NbTeI in Cm, no. 8 by r²SCAN+rVV10 → magnetization M 0.00 μB/atom
NaY4C2H in R-3m by r²SCAN+rVV10 → E_form -0.40 eV atom⁻¹
Ca2Pd3Sb in R-3m, no. 166 by DFT (PBEsol) → V/N 19.7 Å3/atom
GaAlN2 in P3m1, no. 156 by HSE06 hybrid DFT → calculated minimum vertical gap between the valence and conduction bands 4.24 eV, ρ 4.76 g/cm^3, decomposition energy ΔE_d (compound minus competing phases) 8 meV atom⁻¹
LuAgCdSe3 in Imm2, no. 44 by r2SCAN meta-GGA → electronic contribution to the dielectric constant from r2SCAN 8.85
Ge2SiH in P1, no. 1 by HSE06 hybrid DFT → calculated band-gap energy 1.09 eV
NaInO2 in R-3m, no. 166 by r2SCAN meta-GGA → optical permittivity ε_opt 3.57, lowest zone-center optical phonon frequency 151 cm-1, highest optical phonon frequency for q → 0 including the nonanalytic term 551 cm-1
hexagonal ReB2 by isotropic Eliashberg theory in PBEsol → isotropic Eliashberg T_c 0.0 K
Rb2Al2Sb2O7 in P-3m1, no. 164 by HSE06 hybrid DFT → calculated minimum vertical gap between the valence and conduction bands 4.81 eV
LuTiNbO6 in P3, no. 143 by r2SCAN meta-GGA → E_form -3.35 eV atom⁻¹
La3GaBr3 in Pm-3m, no. 221 by r²SCAN+rVV10 → ρ 5.29 g/cm^3, decomposition energy ΔE_d (compound minus competing phases) -36 meV atom⁻¹, E_coh 4.49 eV atom⁻¹, DOS(E_F) 0.23 per eV per atom
NaTl3 in Pm-3m by r2SCAN meta-GGA → E_form -0.09 eV atom⁻¹
KRhO2 in R-3m, no. 166 by r2SCAN meta-GGA → electronic contribution to the dielectric constant from r2SCAN 5.87
K3H in P-3m1 by r²SCAN+rVV10 → magnetization M 0.00 μB/atom
Y4SiBi3 in I4/mmm, no. 139 by r2SCAN meta-GGA → E_form -0.94 eV atom⁻¹
CaRhO3 in Cmcm, no. 63 by DFT (PBEsol) → maximum magnetic moment on an individual atom 0.40 Bohr magnetons, magnetic polarization J 0.00 T, absolute value of the spin polarization at E_F 0.0 %, energy gain of the FM state over the most stable alternative spin configuration -4 meV per magnetic atom
LiBaInAs2 in I-4m2, no. 119 by HSE06 hybrid DFT → E_form -0.91 eV atom⁻¹
KInBr3 in R-3, no. 148 by optB86b-vdW → V/N 36.0 Å3/atom
K2PdCl4 in P4/mmm, no. 123 by r²SCAN+rVV10 → lowest zone-center optical phonon frequency 87 cm-1, highest optical phonon frequency for q → 0 including the nonanalytic term 338 cm-1
MgNi6ZnN2 in Fm-3m, no. 225 by DFT (PBEsol) → maximum-to-minimum directional resistivity ratio 1.00, ρ_el-ph (T = 300 K, lowest-resistivity direction) 80.95 uOhm cm, resistivity of a square wire of width 8 nm at 300 K 102.8 uOhm cm, Drude relaxation time at 300 K 5.2 fs, DFT-PBEsol intraband plasma frequency 3.40 eV, resistivity due to phonon scattering at 77 K, calculated with Ziman's formula 16.91 uOhm cm
Cs3VO4 in Imm2, no. 44 by HSE06 hybrid DFT → calculated minimum vertical gap between the valence and conduction bands 5.23 eV
WB2Se3S in Cm, no. 8 by rev-vdW-DF2 → E_form -0.39 eV atom⁻¹
LaSb2 in Cmcm by r2SCAN meta-GGA → ρ 7.04 g/cm^3, decomposition energy ΔE_d (compound minus competing phases) 41 meV atom⁻¹, E_coh 4.00 eV atom⁻¹, DOS(E_F) 0.44 per eV per atom
BaNi2Ge in P63/mmc, no. 194 by r2SCAN meta-GGA → plasma energy ħω_p (r2SCAN) 4.89 eV, r2SCAN resistivity of a square wire of width 8 nm at 300 K 19.7 uOhm cm, phonon contribution to the resistivity at 77 K (Ziman formula, r2SCAN meta-GGA) 3.89 uOhm cm, temperature coefficient of resistivity (TCR) due to electron-phonon scattering at 300 K, calculated with r2SCAN 0.35 % per K, Drude relaxation time at 300 K (r2SCAN) 9.9 fs, maximum-to-minimum directional resistivity ratio 28.31